{"compound": "Ta3Nb3PdPt", "space_group": "R3", "method": "optB88-vdW", "remark": "doubtful: it includes the strain energy of another functional's geometry", "enthalpy of mixing ΔH_mix from the R32 end members Ta₃Nb₃Pt₂ and Ta₃Nb₃Pd₂ [meV atom⁻¹]": -2.368}